{"formula": "GeSi2O6", "sg": "I-42m, tetragonal", "xc": "DFT-PBE", "net spin moment [Bohr magnetons per atom]": 0.0}